formula  symmetry  method  E_f [eV per atom]
Mo2GeN  P63/mmc  SevenNet-l3i5 (machine-learned potential)  -0.22
BaAg2P2  I4/mmm  PET-OMAD-S (machine-learned potential)  -0.50